{"compound": "5H-CaAlSi", "space_group": "P-6m2", "system": "Cd substituting for Ca (site 3 of 3), 1 in 15", "method": "PBEsol", "density of states within about 0.4 eV of the Fermi energy [states/eV per atom]": 0.337}
{"compound": "titanium tantalum aluminum carbide TiTa₅Al₂C₄", "space_group": "P3̄m1", "system": "Zr substitutional on Ta (Zr_Ta) (site 2 of 3), 1 of 20 replaced", "method": "HSE06", "density of states within about 0.4 eV of the Fermi energy [states/eV per atom]": 0.226}
{"compound": "Pt5AgSi", "space_group": "P4/mmm", "system": "As substituting for Si, 1 in 4", "method": "optB88-vdW", "density of states within about 0.4 eV of the Fermi energy [states/eV per atom]": 0.728}
{"compound": "Ir-Rh compound Ir₃Rh", "space_group": "P4/mmm", "method": "HSE06", "density of states within about 0.4 eV of the Fermi energy [states/eV per atom]": 0.740}
{"compound": "Ir-Rh-Al compound IrRh₅Al₆", "space_group": "C2/m", "method": "PBEsol", "density of states within about 0.4 eV of the Fermi energy [states/eV per atom]": 0.335}
{"compound": "L12 FePt3", "space_group": "Pm-3m", "method": "LDA", "remark": "not the ground state", "density of states within about 0.4 eV of the Fermi energy [states/eV per atom]": 1.119, "spin polarisation of the electronic states near the Fermi level [%]": -39.29, "maximum local spin moment [μ_B]": 3.125, "measured": "ordered moment = 3.3 μB (Cu3Au type, for Fe, atomically ordered, neutron diffraction)"}
{"compound": "Ca3LaNi8", "space_group": "R3m", "method": "LDA", "density of states within about 0.4 eV of the Fermi energy [states/eV per atom]": 0.776}
{"compound": "hexagonal Ni₃Sn", "method": "r2SCAN", "remark": "doubtful: the average over energy may be far from the value at the Fermi level itself, and can even change the other way", "density of states within about 0.4 eV of the Fermi energy [states/eV per atom]": 0.803}
{"compound": "Ba2Pt3Ga", "space_group": "Pmm2", "method": "LDA", "density of states within about 0.4 eV of the Fermi energy [states/eV per atom]": 0.514}
{"compound": "ZrPt2S2Te4", "space_group": "P3m1", "system": "Se substituting for S (site 2 of 2), 1 in 8", "method": "r2SCAN+rVV10", "density of states within about 0.4 eV of the Fermi energy [states/eV per atom]": 0.373}
{"compound": "As1 Cu3 S4", "space_group": "I4̄2m", "system": "Rh substitutional on As (Rh_As), 1 of 4 replaced", "method": "HSE06", "density of states within about 0.4 eV of the Fermi energy [states/eV per atom]": 0.042}
{"compound": "Ca-Pt-In compound Ca₃Pt₈In", "space_group": "Cm", "method": "r2SCAN+SOC", "density of states within about 0.4 eV of the Fermi energy [states/eV per atom]": 0.450}
{"compound": "Rh-Pd-Cu compound RhPd₂Cu₅", "space_group": "I4/mmm", "system": "neutral Rh-on-Pd antisite (Rh_Pd), 32-atom simulation cell", "method": "optB88-vdW", "density of states within about 0.4 eV of the Fermi energy [states/eV per atom]": 0.902}
{"compound": "Ag-Cu-In compound AgCu₆In", "space_group": "P6̄m2", "method": "r2SCAN+rVV10", "density of states within about 0.4 eV of the Fermi energy [states/eV per atom]": 0.250}
{"compound": "Au-In compound Au₂In", "space_group": "Cmc2₁", "system": "Ge substitutional on In (Ge_In), 1 of 12 replaced", "method": "PBEsol", "density of states within about 0.4 eV of the Fermi energy [states/eV per atom]": 0.259}
{"compound": "Ca8Sb5Te", "space_group": "I-4", "system": "Sn substituting for Sb (site 1 of 2), 1 in 10", "method": "HSE06", "remark": "doubtful: the average over energy may be far from the value at the Fermi level itself, and can even change the other way", "density of states within about 0.4 eV of the Fermi energy [states/eV per atom]": 0.302}
{"compound": "Ag-Al compound Ag₆Al", "space_group": "R3̄", "system": "neutral Ag-on-Al antisite (Ag_Al), 28-atom simulation cell", "method": "r2SCAN", "density of states within about 0.4 eV of the Fermi energy [states/eV per atom]": 0.265}
{"compound": "lanthanum cobalt iridium germanide LaCoIrGe₂", "space_group": "I4̄m2", "system": "neutral Ge self-interstitial (Geᵢ), 25-atom simulation cell", "method": "N12", "density of states within about 0.4 eV of the Fermi energy [states/eV per atom]": 0.602}
{"compound": "Sr-Mg-Cu-Sn compound SrMg₂Cu₂Sn₂", "space_group": "R3̄m", "method": "r2SCAN", "density of states within about 0.4 eV of the Fermi energy [states/eV per atom]": 0.208}
{"compound": "T2-Ta5B2Si", "space_group": "I4/mcm", "system": "neutral B interstitial, 32-atom cell", "method": "r2SCAN+SOC", "density of states within about 0.4 eV of the Fermi energy [states/eV per atom]": 0.278}
{"compound": "C1 Cr1 N4 Ti4", "space_group": "R3̄m", "system": "neutral H in an interstitial position (Hᵢ), 40-atom simulation cell", "method": "PBEsol", "density of states within about 0.4 eV of the Fermi energy [states/eV per atom]": 0.393, "spin polarisation of the electronic states near the Fermi level [%]": 1.53, "net magnetic moment of the simulation cell (spin only) [μ_B]": 7.396, "maximum local spin moment [μ_B]": 1.846}
{"compound": "ikunolite (Bi4S3)", "space_group": "R-3m", "system": "P substituting for S (6-fold site), 1 in 12", "method": "OFR2", "density of states within about 0.4 eV of the Fermi energy [states/eV per atom]": 0.166}
{"compound": "Sc-Pd-Pb compound Sc₂Pd₂Pb", "space_group": "P4/mbm", "method": "LAK", "density of states within about 0.4 eV of the Fermi energy [states/eV per atom]": 0.461}
{"compound": "manganese nickel antimonide MnNi₅Sb", "space_group": "P4/mmm", "system": "neutral Sb-on-Ni antisite (Sb_Ni) (12-fold site), 28-atom simulation cell", "method": "BEEF-vdW", "density of states within about 0.4 eV of the Fermi energy [states/eV per atom]": 0.710, "spin polarisation of the electronic states near the Fermi level [%]": 1.46, "net magnetic moment of the simulation cell (spin only) [μ_B]": 18.34, "maximum local spin moment [μ_B]": 3.309}